With RPBE+D3, we obtain for Cu<sub>2</sub>NF (space group P-4m2, No. 115) a density of states within about 0.4 eV of the Fermi energy of 0.360 states/eV per atom. Calculations on a neutral Si interstitial in TaSiC2 (space group P63mc) (32-atom cell) with DFT (PBEsol) yield a density of states within about 0.4 eV of the Fermi energy of 0.345 states/eV per atom. With AM05, we obtain for Zn<sub>2</sub>C (space group Pnnm, No. 58) a density of states within about 0.4 eV of the Fermi energy of 0.099 states/eV per atom. With DFT (r2SCAN), we obtain for a neutral Co-on-Al antisite in CoNiCuAl (space group I-4m2) (32-atom cell) a density of states within about 0.4 eV of the Fermi energy of 0.730 states/eV per atom, a spin polarization near E<sub>F</sub> of -53.14 %, a net spin magnetic moment per cell of 16.85 μB and a max. atomic spin moment m<sub>s</sub> of 1.871 μB. Calculations on In<sub>Si</sub> in LaNi<sub>2</sub>SnSi (space group I4mm, No. 107) (sublattice concentration 1/5) with DFT (PBE) yield a density of states within about 0.4 eV of the Fermi energy of 0.684 states/eV per atom. Calculations on In<sub>4</sub>Te<sub>3</sub> (space group R-3m, No. 166) with DFT (r2SCAN) (remark: doubtful) yield a density of states within about 0.4 eV of the Fermi energy of 0.425 states/eV per atom. Calculations on a neutral Si-on-Ru antisite in CsCl-type RuSi (space group Pm-3m) (32-atom cell) with DFT (PBE) (remark: doubtful) yield a density of states within about 0.4 eV of the Fermi energy of 0.267 states/eV per atom. Calculations on a neutral fluorine interstitial in NbWTi₂O₈ (space group No. 8) (cell size N_atoms = 36) with DFT (r2SCAN) yield a density of states within about 0.4 eV of the Fermi energy of 0.108 states/eV per atom. With DFT-LDA, we obtain for Nb<sub>2</sub>WMoS<sub>8</sub> (space group P3m1, No. 156) (remark: doubtful) a density of states within about 0.4 eV of the Fermi energy of 0.351 states/eV per atom. With DFT (PBE), we obtain for ZrVP (space group Pnma) a density of states within about 0.4 eV of the Fermi energy of 0.511 states/eV per atom. Calculations on a neutral Cu vacancy in L11 NiCu (space group R-3m) (32-atom cell) with DFT-LDA (remark: doubtful) yield a density of states within about 0.4 eV of the Fermi energy of 0.992 states/eV per atom. Calculations on MgZnBiSbN<sub>4</sub> (space group I-4m2, No. 119) with DFT (PBEsol) yield a density of states within about 0.4 eV of the Fermi energy of 0.177 states/eV per atom. With DFT (PBE), we obtain for P<sub>Ge</sub> in Sn<sub>3</sub>SiGe<sub>4</sub> (space group P-43m, No. 215) (x_P = 6.25%) a density of states within about 0.4 eV of the Fermi energy of 0.138 states/eV per atom. With DFT (r2SCAN), we obtain for MnP-type PdSi (space group Pnma, No. 62) a density of states within about 0.4 eV of the Fermi energy of 0.256 states/eV per atom. Calculations on P substituting for As in AuCu2AsS4 (space group P-42m) (1 in 4) with RPBE (remark: doubtful) yield a density of states within about 0.4 eV of the Fermi energy of 0.387 states/eV per atom. Calculations on LaYPt<sub>4</sub>Si<sub>4</sub> (space group Cmmm, No. 65) with DFT (r2SCAN) yield a density of states within about 0.4 eV of the Fermi energy of 0.339 states/eV per atom. With DFT-LDA, we obtain for Br<sub>Te</sub> in SnSiTe (space group P4/nmm, No. 129) (sublattice concentration 1/8) a density of states within about 0.4 eV of the Fermi energy of 0.394 states/eV per atom. Calculations on V<sub>Cu</sub>[0] in C11b Hf<sub>2</sub>Cu (27-atom supercell) with DFT-LDA yield a density of states within about 0.4 eV of the Fermi energy of 0.571 states/eV per atom. With DFT (PBE), we obtain for A15 Ta3Ge (space group Pm-3n) (remark: doubtful) a density of states within about 0.4 eV of the Fermi energy of 0.895 states/eV per atom. With GFN1-xTB (tight binding), we obtain for B<sub>C</sub> (site 3 of 3) in Si<sub>5</sub>C<sub>3</sub>Ge<sub>2</sub> (space group R3m, No. 160) (x_B = 16.7%) a density of states within about 0.4 eV of the Fermi energy of 0.144 states/eV per atom. Calculations on Ag substituting for Cu (site 1 of 3) in AuCuSn2 (space group P312) (16.7% Ag) with r2SCAN+D3(BJ) yield a density of states within about 0.4 eV of the Fermi energy of 0.332 states/eV per atom. With DFT-LDA, we obtain for L12 AuAg3 (space group Pm-3m) a density of states within about 0.4 eV of the Fermi energy of 0.266 states/eV per atom. Calculations on Te substituting for As (next to 1 Ga and 3 In) in InGa2As2Sb (space group P3m1) (12.5% Te) with BLYP yield a density of states within about 0.4 eV of the Fermi energy of 0.124 states/eV per atom. Calculations on a neutral H interstitial in RuIr (space group P4/mmm) (32-atom cell) with DFT (PBE) (remark: doubtful: the result may have an error that comes from the set-up or the analysis) yield a density of states within about 0.4 eV of the Fermi energy of 0.874 states/eV per atom. With DFT (PBEsol), we obtain for Cl substituting for C in V2InC (space group P63/mmc) (under +1.5% of biaxial strain in the (0001) plane (on the ordered crystal's own axes), 12.5% Cl) a density of states within about 0.4 eV of the Fermi energy of 0.701 states/eV per atom. With DFT (PBE), we obtain for L12 Cu<sub>3</sub>Au a density of states within about 0.4 eV of the Fermi energy of 0.306 states/eV per atom. Calculations on ZrWS<sub>4</sub> (space group Pc, No. 7) with SCAN yield a density of states within about 0.4 eV of the Fermi energy of 0.370 states/eV per atom. Calculations on S<sub>N</sub> (next to 1 Hf, 3 Ti and 2 Zr) in HfZr<sub>2</sub>Ti<sub>3</sub>N<sub>6</sub> (space group Cm, No. 8) (x_S = 4.17%) with DFT (r2SCAN) yield a density of states within about 0.4 eV of the Fermi energy of 0.381 states/eV per atom. Calculations on NaAuPb (space group Fmmm, No. 69) with DFT (r2SCAN) yield a density of states within about 0.4 eV of the Fermi energy of 0.323 states/eV per atom. With PW91, we obtain for a vanadium-for-Ta substitution in TaNbC<sub>2</sub> (space group P3m1, No. 156) (sublattice concentration 1/9) a density of states within about 0.4 eV of the Fermi energy of 0.741 states/eV per atom. Calculations on Bi<sub>Fe</sub> in SrFeO<sub>2</sub> (space group P4/mmm, No. 123) (sublattice concentration 1/8) with DFT (PBEsol) yield a density of states within about 0.4 eV of the Fermi energy of 0.458 states/eV per atom, a spin polarization near E<sub>F</sub> of -62.33 %, a net spin magnetic moment per cell of 21.53 μB and a max. atomic spin moment m<sub>s</sub> of 3.031 μB. With DFT (PBEsol), we obtain for TaNbO4 (space group Pmmm) a density of states within about 0.4 eV of the Fermi energy of 0.424 states/eV per atom.